SiO2 on Si(110) (model 2), O atom (bonded to 2 Si at 1.61 to 1.62 Å with an angle of 120°; 3.3 Å from the defect's centre; 0.5 Å into the amorphous SiO2 from the interface) at a Si dangling bond (backed by three Si, a centre of the Pb family) (charge -1; 1.8 Å into the Si from the interface) in a stack by HSE06 ΔSCF (remark: atoms' shifts narrowly missed their lab check; one small model of the interface) -> core-level O 1s binding-energy shift (relative to the mean line inside the amorphous SiO2 without the defect) -1.65 eV
bare β-Si3N4(0001), surface Si atom (bonded to 3 N, and to Cl of the adsorbate; 0.2 Å below the adsorbate-free surface's top heavy atom) beside the adsorbed product of the step HfCl4 → HfCl3* + Cl*, coverage 0.67 per nm² by r²SCAN ΔSCF on r²SCAN+rVV10 geometries (remark: its lab check passed, but had no case like this; the surface is metastable, as it has a lower form; the product may have lower forms) -> core-level Si 2p3/2 binding energy (from the vacuum level of the adsorbate-free surface, calibrated to one measured line) 106.52 eV, core-level Si 2p3/2 binding-energy shift (relative to the substrate's own line) -0.29 eV, initial-state part of the Si 2p3/2 shift (relative to the substrate's own line) -0.34 eV, final-state (screening) part of the Si 2p3/2 shift (relative to the substrate's own line) 0.05 eV
reaction 2 Rh(C2H4)2Cp(g) + 9 AlH3(N(CH3)3)(g) → Rh2Al9(s) + 2 CpH(g) + 9 N(CH3)3(g) + 4 C2H4(g) + 25/2 H2(g) by RPBE//rev-vdW-DF2 (remark: this method missed its lab check, putting depositions too far uphill) -> electronic reaction energy -7.26 eV, reaction free energy with each gas at 1 bar (200 °C) -17.78 eV, reaction free energy with each gas at 1 bar (300 °C) -19.84 eV, reaction free energy with each gas at 1 bar (400 °C) -21.90 eV
reaction Ru(Cp)* + O* → Ru* + cyclo[CH(O)CHCHCHCH]* on Ru(10-15) by r²SCAN+rVV10//rev-vdW-DF2 (remark: this method puts whole depositions too far uphill) -> reaction energy (each species adsorbed separately) 1.90 eV